Formula, System, Theory, Remark, "Ir 4f7/2 BE (vs. EF, one-point calibration to experiment) [eV]", Iridium 4f7/2 core-electron binding energy shift (ΔCEBE) from the same level in the substrate [eV]
"Ir(111), with a quarter layer of O in fcc hollows (2×2)", "surface Ir atom (bonded to 9 Ir, and to I and Hf of the adsorbate; 1.2 Å below the adsorbate-free surface's top heavy atom) beside intact adsorbed HfI4, coverage 0.98 per nm²", PBEsol ΔSCF on r2SCAN+rVV10 geometries, "its lab check passed, but had no case like this; partly dissociated, with a bond stretched by over 18%; at best metastable, as a reacted form is lower; a bond of the surface opens", 60.52, -0.29